Calculated properties

Q: What does r2SCAN give for cubic NaB₆ (Pm3̄m)?
A: The polarization contrast in reflectance at 800 nm is 0 points.

Q: What does r2SCAN give for rhombohedral Sc₂AsTe (R3̄m)?
A: The polarization contrast in reflectance at 800 nm is 15 points.